MACE-MPA-0 (machine-learned potential) gives MnCrTe<sub>2</sub> (Imm2, no. 44) a ΔE<sub>f</sub> of -0.1 eV/atom.